Computed values

crystal & case & method & remark & result \\
\hline
polar orthorhombic (Pca21) ZrO2 with Sc on 3.12% of the cation sites and Ta on 3.12% of the cation sites & σ = 0, Zr30ScTaO64 SQS (one configuration), homogeneous P reversal through Pbcm, O anions traversing the metal planes & r²SCAN+rVV10 & not checked against measurements & switching barrier 129.9 meV per formula unit; energy of the reversed state relative to the start, with the dopants left in place -0.3 meV per formula unit; spontaneous polarization (half the charge switched along c) 66.9 μC/cm² \\
polar orthorhombic (Pca21) ZrO2 with La on 6.25% of the cation sites and compensating vacancies on 1.56% of the O sites, with the dopants filling adjacent cation planes in turn, normal to the polar phase's c axis & stress-free, Zr30La2O63 cell, lowest unconstrained path found for polarization reversal in 32 formula units & r2SCAN & not checked against measurements & switching barrier 14.2 meV per formula unit \\
Zn-V co-doped wurtzite AlN with 4.17% Zn and 2.08% V on the cation sites & cell relaxed to zero stress, single Al45Zn2VN48 SQS, all units switched together via the layered hexagonal phase & PBEsol & not checked against measurements & switching barrier 182.2 meV per formula unit; energy of the reversed state relative to the start, with the dopants left in place 1.2 meV per formula unit; spontaneous polarization (half the charge switched along c) 133.3 μC/cm² \\
polar orthorhombic (Pca21) Hf0.5Zr0.5O2 with Bi on 18.8% of the cation sites and compensating vacancies on 4.69% of the O sites & stress-free, one quasi-random Hf13Zr13Bi6O61 cell, lowest unconstrained path found for polarization reversal in 32 formula units & r²SCAN+rVV10 & not checked against measurements & switching barrier 47.3 meV per formula unit \\
polar Pca2₁ phase of ZrO2 with 6.25 cat.% Y and compensating vacancies on 1.56% of O sites & (001) layer under equibiaxial strain of +1%, one Zr30Y2O63 special quasi-random cell, domain-wall-free switching with interchange of spacer and polar sublayers & r²SCAN+rVV10 & not checked against measurements & switching barrier 28.6 meV per formula unit; energy of the reversed state relative to the start, with the dopants left in place 13.1 meV per formula unit; spontaneous polarization (half the charge switched along c) 44.4 μC/cm² \\
polar Pca2₁ phase of Hf0.5Zr0.5O2 with 12.5 cat.% Sc and compensating vacancies on 3.12% of O sites & stress-free, one Hf14Zr14Sc4O62 SQS, homogeneous ferroelectric reversal along the tetragonal-mediated path & r2SCAN & not checked against measurements & switching barrier 26.3 meV per formula unit; energy of the reversed state relative to the start, with the dopants left in place 6.9 meV per formula unit; spontaneous polarization (half the charge switched along c) 40.6 μC/cm² \\
Sc-doped wurtzite GaN with Sc on 4.17% of cation sites & zero stress, single Ga46Sc2N48 SQS, lowest-energy unconstrained switching path found, 48 f.u. reversed & LDA & not checked against measurements & switching barrier 116.0 meV per formula unit \\
polar orthorhombic (Pca21) HfO2 & (011) film at 0% biaxial strain, uniform polarization reversal through the tetragonal structure & LDA & not checked against measurements & switching barrier 82.4 meV per formula unit; spontaneous polarization (half the charge switched along c) 56.8 μC/cm² \\